Computed values

* orthorhombic AlInBP$_{3}$ (110) (#31), film thickness 10.5 Å: vdW-DF3-opt2 (remark: doubtful: it includes the strain energy of another functional's geometry) E$_{surf}$ 1.03 J/m^2